{"compound": "CH2CCHCHCHCHCC on the θ-CuAl2(101) surface terminated by Al and Cu", "method": "rev-vdW-DF2", "remark": "this method missed its lab check", "formation energy (against CH4(g) and H2(g)) [eV]": 10.44}
{"compound": "otherwise bare amorphous InGaZnO4 slab carrying 12.0 adsorbed HCl per nm²", "system": "removal of one surface atom as ZnCl2(g), 1.16 nm² slab cell", "method": "rev-vdW-DF2//r2SCAN+rVV10", "remark": "not checked against measurements; a rebuilt layer, which a real surface needn't reach; an upper bound; one patch of a glass that a learned potential made", "removal energy (at the easiest site found, with any ligands taken from the surface) [eV]": 1.86}
{"compound": "wurtzite GaN", "system": "Os_Ga center, charge 0, spin 1/2, about Cs symmetry, nucleus: Ga with 4 N at 1.92 to 1.95 Å, 3.36 Å from the atom with the most spin, mean of 2 alike", "method": "PBEsol on HSE06 geometries", "remark": "the isotropic part lacks core polarization", "isotropic ⁶⁹Ga hyperfine coupling a [MHz]": 162, "axial ⁶⁹Ga hyperfine coupling b (A∥ = a + 2b) [MHz]": 4.59}
{"compound": "monoclinic HfO2", "space_group": "P21/c", "system": "Nb on Hf's site next to interstitial O, in its lowest form at each charge", "method": "DD-r2SCAN", "remark": "not checked against measurements", "relaxation volume (charge -1, Fermi level at the valence band top) [Å³]": -1.2, "relaxation volume (charge -1, Fermi level at the conduction band bottom) [Å³]": -2.5, "slope of the formation energy with tensile biaxial strain in the (001) plane (charge -1, Fermi level at the valence band top) [meV/%]": 114, "slope of the formation energy with tensile strain under uniaxial stress along [100] (charge -1, Fermi level at the valence band top) [meV/%]": 46}
{"compound": "zinc-blende ZnSe", "system": "V_Zn center, total magnetic moment 1 μB for q = +1 and 0 μB for q = 0", "method": "DD-r2SCAN", "remark": "the same atoms are lower as another defect", "mass-weighted displacement ΔQ between the charge states (+1/0) [amu^½ Å]": 3.94, "largest displacement of an atom between the charge states (+1/0) [Å]": 0.26}
{"compound": "O interstitial in amorphous In-Zn-O (In:Zn = 1:5)", "system": "site stable as a peroxide at charge 0, O coordinated by In (2.16 Å) and In (2.21 Å), its partner O by Zn (1.97 Å) and Zn (2.00 Å), with E_F at the CBM and the chemical potential taken from ½O2", "method": "DFT-HSE06", "remark": "a learned potential made the glass; not checked against measurements, and a related check on crystals missed; a single hole may be bound too weakly; one site in one model; includes a lasting rearrangement of the glass; a lower form of another sort isn't counted", "formation energy (charge -1) [eV]": 0.06}
{"compound": "aqueous-phase scission of the gallium–nitrogen bond in GaCl2(H2O)-NHGa(OH)2(H2O) (a molecular model for GaN) by the HF2⁻ ion", "system": "3 extra explicit H2O, [etchant] = 1 M, incoming ligand coordinates to the metal first", "method": "r2SCAN-D4/SMD//B3LYP-D4", "remark": "this method missed its lab check; the metal has fewer neighbors than in many solids, so may react far more easily than its film; the metal may hold too few waters; ωB97M-V's barriers on metals are below measured ones; forms with a further bridge, which can be much lower, were left out", "Gibbs energy barrier at 25 °C (largest rise from the reactants or any minimum reached first) [kJ/mol]": 55.9, "log10 of the Eyring rate per bond in s⁻¹ (25 °C, 1 mol/L of etchant)": 3.0}
{"compound": "Rh substituting for one Si atom 5.4 Å below the Si-terminated (021) surface of TiSi2 in the C49 structure", "system": "cell axes ordered a < c < b", "method": "rev-vdW-DF2", "remark": "the real surface would probably be partly covered by its own adatoms", "height of Rh above the clean surface's top atoms [Å]": -5.54, "displacement of Rh from the lattice site [Å]": 0.34, "distance from Rh to the nearest Si [Å]": 2.42, "distance from Rh to the nearest Ti [Å]": 2.63, "Bader charge of Rh [e]": -1.08, "largest displacement of a host atom [Å]": 0.25}